Computed values

Task: estimate the PET-MAD-S 1.6 (machine-learned potential) result for TaGeSi in #153.
Answer: mean atomic volume 15.0 Å^3/atom

Task: estimate the PBE+D3(BJ) result for a neutral Li interstitial in WNbS2Se2 in P3m1 (24-atom cell, from the pure elements).
Answer: formation energy E$_{f}$ -2.17 eV

Q: What does WC give for $\mathrm{Co_{Al}}$ in tetragonal gamma-LiAlO$_{2}$ (1 in 8) (remark: doubtful: it includes the strain energy of another functional's geometry)?
A: The ΔE$_{sub}$ is 6.17 eV.

Task: estimate the PBEsol result for Ga$_{3}$PAsSb in #156.
Answer: bulk modulus B$_{0}$ 65 GPa